First-principles data

ωB97X-D3(BJ) gives the reactant complex of the gas-phase reaction MoH2Cp2 + Si(OH)3(Si(OH)3) → MoH(Si(OH)3)Cp2 + SiH(OH)3 (singlet; second reactant: a molecular model of an oxygen vacancy, which is an Si-Si bond; surface modeled: silica) a d(Mo–H) for the bond broken by the reaction of 1.66 Å, a bond order (Mayer) of the Mo–H bond broken on going from reactants to products of 0.80, a length of the silicon–silicon bond that breaks during the reaction of 2.33 Å, a Mayer index for the Si–Si bond that undergoes scission of 0.87, a Mo–Si distance (bond formed in the reaction) of 4.43 Å and a Mayer bond order (MBO) of the Mo–Si bond created during the reaction of 0.00.

ωB97X-D3(BJ) predicts that the exchange reaction MoH₂Cl₃(g) + AlH₃(g) → MoH₃Cl₂(g) + AlH₂Cl(g) has an interatomic distance R(Mo-H) of the newly created bond in the first product of 1.65 Å, a MBO(Mo–H) for the new bond in the first product of 0.95, a Mo Hirshfeld charge (first product) of 0.53 e, an interatomic distance R(Al-Cl) of the newly created bond in the second product of 2.10 Å, an Al–Cl Mayer bond order in the second product (new bond) of 1.18 and a q(Al) (Hirshfeld, second product) of 0.52 e.